DFT results

r²SCAN+SOC gives Ti3Co2Ir3 in P-62m (-2.4% uniaxial strain along [0001]) a density of electronic states g(E) within roughly 0.2 eV on either side of the Fermi level of 0.946 states/eV per atom, an E_strain of 6.485 meV/atom and a uniaxial stress σ (positive in tension) of -6.253 GPa.
HSE06 hybrid DFT gives SrMgSi3 in No. 119 (on the lattice of SrMgAl3) a density of electronic states g(E) within roughly 0.2 eV on either side of the Fermi level of 0.235 states/eV per atom.
GGA-PBEsol gives LaMoN3 in No. 40 (remark: without LO-TO splitting) a highest-frequency Γ mode without LO–TO splitting of 912 1/cm.
GGA-PBEsol predicts that Ca4Te3O in No. 221 has a volume of 27.9 A^3/atom.
HSE06 hybrid DFT gives Cu5Ga in Cmmm a lowest zone-center optical phonon frequency (negative if imaginary) of 128.6 1/cm.
r²SCAN+D3(BJ)-ATM predicts that YOI in No. 166 has a ΔEf of -3.08 eV atom⁻¹.
SCAN+rVV10 predicts that PbAlBHfSe6 in No. 146 has a conduction-band effective mass of 0.35 m_0.
GGA-PBEsol gives Ba2AuAs in No. 160 (remark: doubtful) a direction-averaged optical dielectric constant of 12.08 and a direction-averaged n(0) of 3.475.
GGA-PBEsol gives AgGaPH in No. 156 (remark: without LO-TO splitting) a highest-frequency Γ mode without LO–TO splitting of 1328 1/cm.
HSE12s predicts that In2GaAlN4 in No. 111 (-3% biaxial strain in the (001) plane, other dimensions held) has a computed electronic band gap of 2.31 eV.
r2SCAN meta-GGA gives Cu2GeS2Se in No. 44 (-1% biaxial strain in the (001) plane) an E_strain of 1.152 meV/atom and a half-trace of the in-plane stress tensor (compression negative) of -0.975 GPa.
HSE06 hybrid DFT predicts that MgGa2Ge in P4/mmm has a GH of 11.52 GPa, a Hill Young's modulus EH of 32.40 GPa, an elastic tensor component C11 of 70.34 GPa, an elastic tensor component C12 of 48.94 GPa, an elastic tensor component C13 of 53.78 GPa and an elastic tensor component C33 of 67.59 GPa.